| Compound | Symmetry | Method | Result |
|---|---|---|---|
| tetragonal K2BiUO6 | P4/m, no. 83 | DFT (r2SCAN) | nearest neighbours (U–O) 1.98 Å; nearest neighbours (Bi–O) 2.08 Å; nearest neighbours (K–O) 2.84 Å |
| hexagonal Ba3Sr3Sb2P4 | P-62m, no. 189 | DFT (r2SCAN) | r2SCAN gap without the coupling 0.63 eV |
| triclinic BaGa2GeSe6 | P1, no. 1 | r2SCAN+rVV10 | electron mass (at 17° from the normal to the ab plane) 0.47 m_e; electron mass (at 20° from [110]) 1.2 m_e; electron mass (at 13° from [1−10]) 3.3 m_e |
| orthorhombic RbCuPaS3 | Cmcm, no. 63 | r2SCAN+rVV10 | quadrupole coupling size (Cu) 3.79 MHz; highest NQR line (Cu) 2.04 MHz |
| tetragonal Ba2ScAg3Bi4 | P-4m2, no. 115 | r2SCAN+rVV10 | sizes of spin moments (with spin-orbit coupling, Sc) 0.22 μB; net spin moment (with spin-orbit coupling) 0.41 μB per formula unit |
| monoclinic La8Sn2Ge | C2/m, no. 12 | DFT (r2SCAN) | magnetisation 0.034 T; spin polarisation at Fermi level 11 % |
| orthorhombic CaYNi2 | Amm2, no. 38 | DFT (r2SCAN) | shear modulus 26.4 GPa; Young's modulus 68.4 GPa; Poisson ratio 0.30; density 4.91 g/cm³; hydrostatic bulk modulus 55.0 GPa; universal anisotropy index 0.56 |
| cubic NiRuZnAl | F-43m, no. 216 | DFT (r2SCAN) | volume 12 Å³ per atom |
| tetragonal ScMg2 | I4/mmm, no. 139 | DFT (r2SCAN) | volume 23 Å³ per atom |
| orthorhombic SrLaCuTeS2 | Cmcm, no. 63 | r2SCAN+rVV10 | band centre from the valence band top (filled shells, Te 5s) -10.85 eV; electrons per atom (filled shells, Te 5p) 4.9; band centre from the valence band top (filled shells, Te 5p) -2.41 eV; electrons per atom (filled shells, S 3p) 5.0; band centre from the valence band top (filled shells, S 3p) -2.86 eV |
| La8MgNi2Al | Imm2 | DFT (r2SCAN) | quadrupole coupling size (Al) 1.88 MHz; highest NQR line (Al) 0.545 MHz |
| B2 GdAl | - | DFT (r2SCAN) | magnetic moment 0.0 μB per atom |